compound; symmetry; case; theory; remark; result
amorphous oxide of In and Ga in the atomic ratio 3:1; -; "In atom (neighbours O at 2.08, 2.08, 2.14, 2.18 and 2.29 Å; nearest metal In at 3.11 Å; 3.27 Å from the defect) at an O vacancy with one H 3.2 Å away (charge 0; as H on metal; the missing O was bonded to 4 In; the metals nearest to the vacant site are In at 1.9 Å, In at 2.0 Å, In at 2.4 Å, In at 3.8 Å and In at 3.8 Å)"; LAK on r2SCAN geometries; "a learned potential made the glass; it may ionize in a larger cell; this form is never the stable one in HSE06"; "spin-up minus spin-down s-electron count in the atomic PAW sphere 0.006 electrons; p-orbital spin population in the atom's PAW sphere 0.004 electrons; d spin density integrated over the atom's PAW sphere 0.001 electrons"
4H-SiC; P63mc; vanadium (V, which isn't a vacancy) on Si's site next to a vacancy of Si, 4H polytype, charge -2, spin 1/2, on the hexagonal site of Si and the quasi-cubic site of Si, about C1 symmetry, nucleus: V with 4 C at 1.77 to 2.08 Å, part of the defect, 4.38 Å from the atom with the most spin; PBEsol on HSE06 geometries; the ground state is unsure; spin density integrated over the atom's Voronoi cell -0.013 electrons
a P vacancy near the interface of pseudomorphic In0.5Ga0.5P on GaAs(001); -; 6.3 Å into the In0.5Ga0.5P from interface 1, at a site bonded to 2 Ga + 2 In; DFT-HSE06; one site in one model; "integrated spin density in charge state -3 0.00 μB; shortest Ga-In distance across the vacancy in charge state -3 2.67 Å"
rhombohedral barium titanate; -; Gd-for-Ba substitution (Gd_Ba); DFT-r2SCAN; -; "shortest Gd–O separation, defect charge +1 2.33 Å; off-centre displacement of the Gd atom at charge +1 0.44 Å"
cubic boron nitride; -; Rh-for-B substitution (Rh_B), chemical potentials referenced to the elemental phases; rev-vdW-DF2 with HSE06 band edges; "not converged with the cell's size; not checked against measurements"; "formation energy with the Fermi level at midgap 11.37 eV; preferred defect charge q with the electron chemical potential at mid-gap 0.00 e"
Bi/Na-substituted SrZrO3 in the perovskite structure (1 Sr-site Bi and 1 Sr-site Na per 8 f.u.); -; lowest-energy configuration found, zero stress, space group P1; r2SCAN+rVV10; "not checked against measurements; functionals give different space groups"; "average Sr–ligand bond length 2.650 Å; shortest bond distance involving strontium 2.469 Å; effective coordination number of Sr 7.7; maximum displacement of strontium atoms from their ideal sites 0.26 Å; average Bi–ligand bond length 2.390 Å; shortest bond distance involving bismuth 2.274 Å"
reaction Mo(CH2CHCH2)Cp(CO)2* → Mo(CH2CHCH2)(CO)2* + (Cp)* on Mo(110) precovered with 11.4 O per nm²; -; slab cell with a surface area of 1.75 nm²; rev-vdW-DF2; "this method missed its lab check on clean surfaces' barriers; the layer has a lower arrangement that the search missed; the layer rearranges into a higher form than its reference, and a lower one may exist; a lower path may have been missed; only an estimate, as no saddle converged; DFT didn't follow the whole path"; Ea,app (from the gas-phase reactant) 1.75 eV
HfZrO4; Pc; La on Hf's site next to Si on Hf's site, polar orthorhombic phase, Hf and Zr in alternate (001) planes, charge 0, spin 1/2, about C1 symmetry, nucleus: Zr with 7 O at 2.05 to 2.26 Å, 2.26 Å from the atom with the most spin; DD-PBE0 on HSE06 geometries; "a lower, rearranged state exists; the isotropic part lacks core polarization"; axial hyperfine parameter b of ⁹¹Zr (defined by A∥ = a + 2b) 0.42 MHz
the gas-phase protolysis Ru(MeCp)2 + HCOOH → Ru(HCOO)(MeCp) + MeCpH; -; MeCpH: 1-methylcyclopentadiene; PW6B95-D3(BJ)//ωB97X-D3(BJ); the same calculation in ωB97M-V missed its lab check on transition metals' reaction enthalpies; ΔH of reaction at 298 K 197.3 kJ/mol
a bilayer of SnSSe (S-Sn-Se from the bottom) in AbC CbA stacking; -; sites lettered from the bottom, anions in capitals; optB86b-vdW; not checked against measurements; electrostatic potential difference (vacuum above minus vacuum below) 673.6 mV
an O vacancy holding one H in amorphous In-Si-Zn oxide (In:Si:Zn = 3:1:2); -; Fermi level at the conduction band minimum, against ½O2 and ½H2; DFT-r2SCAN; "a learned potential made the glass; not checked against measurements; some of its traps are shallow in r2SCAN, and may ionise in a larger cell; at some sites another trap is over 1 eV lower"; standard deviation of the formation energy over sites, charge state -1 0.42 eV
anatase (titanium dioxide); -; Zn-for-Ti substitution (Zn_Ti), net magnetization 2 μB (q = +2), 1 μB (q = +1); DD-r2SCAN + one-dimensional multiphonon theory with HSE06 coupling; "the same atoms are lower as another defect; the host also self-traps holes; from an extrapolated curve; such values missed their lab check badly, and real capture can be far faster"; direct multiphonon hole capture cross-section at 300 K, charge state +1 6.6e-16 cm²
Sc_S in free-standing monolayer 2H-WS2; -; -; rev-vdW-DF2; such values missed their lab check; "(+/0) thermodynamic transition level above the valence band edge 0.20 eV; (+/0) thermodynamic transition level below the conduction band edge 1.67 eV; ε(+1/0) vs. vacuum -5.73 eV; (0/-) thermodynamic transition level above the valence band edge 1.42 eV; (0/-) thermodynamic transition level below the conduction band edge 0.44 eV; ε(0/-1) vs. vacuum -4.51 eV"
reaction Ni(CH2CHCH2)2* → Ni(CH2CHCH2)* + CH2CHCH2* on the Al/Ni termination of NiAl(110) precovered by CH3CH(CH2)CH3 at 2.1 per nm²; -; slab cell with a surface area of 0.94 nm²; harmonic transition-state theory on r2SCAN+rVV10//rev-vdW-DF2; "the same calculation in rev-vdW-DF2 missed its lab check on clean surfaces' barriers; may be too fast, as any rise to the separated fragments isn't counted"; "log10 kf(200 °C) in s⁻¹ 7.9; log10 kf(300 °C) in s⁻¹ 9.0; log10 kf(400 °C) in s⁻¹ 9.7; log10(reaction probability per collision from the gas) at 300 °C, site blocking by the layer ignored 0.0"
amorphous InGaZnO4 with 6.9 OH per nm²; -; band of the antisymmetric Ga-C stretch of CH3 bonded to Ga (one mode per cell) at the reacting site before the step O-GaMe2* + H2O → O-GaMe(OH)* + CH4 (earlier: GaMe3 binds at O-H and loses Me as CH4), 1.2 nm² cell; r2SCAN+rVV10; "not checked against measurements; one small patch, and a learned potential made the glass"; IR intensity per cell with the field normal to the surface 2.0 km/mol
Sb/Au(111) (single adatom); -; -; DFT-PBEsol; the same calculation in r2SCAN+rVV10 missed its lab check on barriers; adatom migration barrier for hopping in the most favorable direction 0.197 eV
gas-phase proton-transfer reaction MoO(CH3O)Cl3 + CH3OH → MoO(CH3O)2Cl2 + HCl; -; -; ωB97M-V//ωB97X-D3(BJ); -; "Eckart-barrier tunneling enhancement factor at the highest saddle point at 100 °C 1; Eckart-barrier tunneling enhancement factor at the highest saddle point at 200 °C 1; Eckart-barrier tunneling enhancement factor at the highest saddle point at 300 °C 1; Eckart-barrier tunneling enhancement factor at the highest saddle point at 400 °C 1"
amorphous oxide of In and Zn in the atomic ratio 1:2; -; "O atom (of a hydroxyl; neighbours Zn at 2.01 Å (which has 3 O), In at 2.12 Å (5 O), In at 2.62 Å (7 O); H at 0.993 Å; 0.99 Å from the defect) at an O vacancy holding two H (charge +2; as one H on metal and a hydroxyl; the missing O was bonded to 1 In and 3 Zn; nearest metals Zn at 1.9 Å, Zn at 2.0 Å, In at 2.2 Å, Zn at 2.2 Å and Zn at 2.8 Å)"; HSE06 ΔSCF on r2SCAN geometries; "a learned potential made the glass; without the cell's charged background, about 0.2 eV higher per unit of positive charge"; ΔEB(O 1s) with respect to the pristine-film O average 1.36 eV
Ga7AlAs8; F-43m, cubic; Cu-for-Ga substitution (Cu_Ga), chemically ordered alloy, 4a site, 4 As neighbors, mean bond length 2.46 Å; DFT-HSE06; "a further charge may be stable; this method missed its lab check"; "highest thermodynamically stable charge state 0.00 e; lowest stable net charge -2 e"
outward diffusion of N at the Co/Si-terminated CoSi(100) surface; -; the most weakly bound atom of an adsorbed layer of 5.1 N atoms/nm² (4 per cell), with the others left on the surface, from its most stable site up to 2.15 Å deep to that on the surface; rev-vdW-DF2 + harmonic transition-state theory; "not checked against measurements; magnetic, but relaxed without spin; the saddle leads to a state with a displaced host atom"; "log10 k (k in s⁻¹) at 200 °C 8.9; log10 k (k in s⁻¹) at 300 °C 9.7; log10 k (k in s⁻¹) at 400 °C 10.2"
wurtzite aluminum nitride; P63mc, hexagonal; C-for-N substitution complexed with a Ti-for-Al substitution (C_N–Ti_Al), charge +1, spin 1/2, about C3v symmetry, nucleus: N with 1 Ti at 1.92 Å and 3 Al at 1.92 to 1.93 Å, 3.15 Å from the atom with the most spin, mean of 3 alike; DFT-HSE06; -; "isotropic part of the nitrogen-14 hyperfine tensor -0.80 MHz; nitrogen-14 anisotropic hyperfine parameter (A∥ − a)/2 0.06 MHz; ¹⁴N quadrupole coupling constant e²qQ/h -0.41 MHz; EFG asymmetry parameter η 0.21; spin density integrated over the atom's Voronoi cell -0.006 electrons; p-orbital spin population in the atom's PAW sphere -0.006 electrons"
reaction Ir(C2H4)2(Cp)* → Ir(C2H4)2* + (Cp)* on Ir(111) precovered with 5.6 NH per nm²; -; slab cell with a surface area of 1.61 nm²; r2SCAN+rVV10//rev-vdW-DF2; "the same calculation in rev-vdW-DF2 missed its lab check on clean surfaces' barriers; counts from the reactant's rearranged layer; the search may have missed a lower arrangement of the layer; a lower path, on which other bonds change too, may exist; the clean surface's value is doubtful; the saddle is mainly another motion than the bond's breaking; it binds differently on the clean surface"; ΔEa,app (covered − clean), with gas-phase reference states 1.49 eV
H interstitial in a TiN(001)/amorphous Ta2O5/TiN(001) stack containing 5.2 additional O per nm²; -; at a depth of 3.3 Å into the electrode from interface 1, 8.6×10¹³ cm⁻²; DFT-PBEsol; "one site in one model; only its sign was checked against measurements"; Δφbn (positive if EWF rises) 0.00 eV
β-Ga2O3; C2/m; Be on Ga's site next to Zn on Ga's site, in its lowest form at each charge; DFT-HSE06; not checked against measurements; "relaxation volume in charge state 0 1.0 Å^3; formation energy sensitivity to equibiaxial tensile strain in the (001) plane for the defect with charge 0, ∂E_form/∂ε -41 meV/%; strain coefficient of the formation energy for uniaxial stress along [100], tension positive, charge state q = 0 -27 meV/%"